Calculated properties

## ZrWMoO8 (space group P3m1)
r²SCAN+D4 results
net moment: 0.00 μB per atom